Computed values

In2Ga3PSb4 in Cm / r2SCAN meta-GGA / a-axis lattice constant 7.547 Å / b-axis lattice constant 4.372 Å / lattice parameter c 18.09 Å
Zr2PtNi2 in P4/mbm / HSE06 hybrid DFT / DOS within ~0.2 eV of EF 0.533 states/eV per atom